Calculated properties

Q: What does r2SCAN+rVV10 give for Na7Cd2 in P-3m1, trigonal?
A: The net magnetic moment μ is 0.00 Bohr magnetons per atom.

Q: What does r2SCAN+D4 give for xenotime-type ScPO4?
A: The net magnetic moment μ is 0.00 Bohr magnetons per atom.

Q: What does r2SCAN+rVV10 give for AgBSe2 in I-42d?
A: The net magnetic moment μ is 0.00 Bohr magnetons per atom.

Q: What does r²SCAN give for Yb3Pd4Ge4 in Immm, orthorhombic (remark: the magnetic order is undecided)?
A: The net magnetic moment μ is 0.06 Bohr magnetons per atom.